| Crystal | Space group | Theory | Remark | ΔE_mix vs. Fm-3m LiH and Fm-3m NaH [meV atom⁻¹] |
|---|---|---|---|---|
| Na3LiH4 | Pm-3m | PBEsol | doubtful: the cell and its end members may not have kept one structure | 42.65 |
| NaLiH2 | P4/mmm | WC | doubtful: it includes the strain energy of another functional's geometry | 65.03 |